Calculated properties

With GGA-PBE, we obtain for cubic BiLi3 an arithmetic mean of the Voigt and Reuss shear moduli of 21.43 GPa, a polycrystalline Young's modulus (Hill) of 51.41 GPa, a stiffness matrix element C11 of 39.02 GPa, a stiffness matrix element C12 of 23.27 GPa and a stiffness matrix element C44 of 40.75 GPa.